Simulation summary

According to PBEsol+DMFT, AlCoIrZr (space group #216) (-1.2% biaxial strain in the (001) plane) has a largest lasting moment of a d shell in the paramagnet of 0.727 μB, a largest instantaneous moment of a d shell of 1.527 μB and a mass enhancement of the quasiparticles of 2.292.
According to PBEsol+DMFT, Ag₄V (space group #69) has a largest lasting moment of a d shell in the paramagnet of 2.448 μB and a largest instantaneous moment of a d shell of 2.929 μB.